Simulation summary

With PBEsol, we obtain for In3Al2P2Bi3 (R3m) a DOS near EF (about ±0.2 eV) of 0.137 states/eV per atom.
Calculations on VW (Fd-3m) (+1.5% biaxial strain in the (111) plane, other dimensions held) with MS-PBEl yield a DOS near EF (about ±0.2 eV) of 0.959 states/eV per atom and an average vF of 4.870 10⁵ m/s.
Calculations on Ti5TaSb2 (P-4m2) with r²SCAN yield a DOS near EF (about ±0.2 eV) of 1.485 states/eV per atom.
Calculations on PtAu₅ (P4/mmm) with TPSS yield a DOS near EF (about ±0.2 eV) of 0.351 states/eV per atom.
With PBEsol+SOC, we obtain for α-ThSi2-type LaSi₂ (I4₁/amd) a DOS near EF (about ±0.2 eV) of 0.512 states/eV per atom.
With PBEsol, we obtain for MoBaAsO₆ (P312) a DOS near EF (about ±0.2 eV) of 0.236 states/eV per atom, a spin polarisation in the vicinity of the Fermi level of 6.06 % and a largest single-site spin moment (m_max) of 0.066 μB.
With PBEsol, we obtain for NiTiGe (P6̄m2) (cell parameters taken from TiIrGe) a DOS near EF (about ±0.2 eV) of 0.738 states/eV per atom and an average vF of 2.499 10⁵ m/s.
With PBEsol, we obtain for Sn₃PtLa (I4mm) a DOS near EF (about ±0.2 eV) of 0.304 states/eV per atom.
With HSE03+SOC, we obtain for Sc2CuAl3 (R-3m) a DOS near EF (about ±0.2 eV) of 0.589 states/eV per atom.
With r²SCAN, we obtain for Os₃As₂ (P3̄m1) a DOS near EF (about ±0.2 eV) of 0.667 states/eV per atom, a polycrystalline shear modulus in the Voigt-Reuss-Hill approximation of 73.72 GPa, a Hill Young's modulus EH of 200.6 GPa, an elastic tensor component C11 of 373.2 GPa, an elastic tensor component C12 of 232.1 GPa and an elastic tensor component C13 of 182.0 GPa.
Calculations on OsV₂ (P3̄m1) with HISS+SOC yield a DOS near EF (about ±0.2 eV) of 0.277 states/eV per atom.
With r²SCAN, we obtain for V₄S₃O₃ (C2) a DOS near EF (about ±0.2 eV) of 0.501 states/eV per atom, a spin polarisation in the vicinity of the Fermi level of 100 % and a largest single-site spin moment (m_max) of 1.758 μB.